Computed values

Cs5AgS2 (Imm2) | DFT (PBE) | computed minimum direct band gap 1.79 eV
Li₂HfN₂ (R3̄m, #166) | HSE06 hybrid DFT | computed minimum direct band gap 3.18 eV
Ra₂AcAsO₆ (Fm3̄m, #225) | r2SCANh | computed minimum direct band gap 5.17 eV | crystal density 8.92 g cm⁻³ | decomposition energy ΔE_d (compound minus competing phases) 107 meV atom⁻¹
RbNaCdSe2 (Pnma) | HSE06 hybrid DFT | computed minimum direct band gap 2.26 eV
Al₂TaO₅F (C2/m, #12) | r2SCAN+D4 | computed minimum direct band gap 5.01 eV
Os₃As₂P₄ (Pmn2₁, #31) | HSE06 hybrid DFT | computed minimum direct band gap 1.74 eV | computed band gap with SOC 1.29 eV
ZnNiO₂ (R3̄m, #166) | r2SCAN+U | computed minimum direct band gap 2.34 eV
Sr2SnS4 (Ama2) | HSE06 hybrid DFT | computed minimum direct band gap 3.62 eV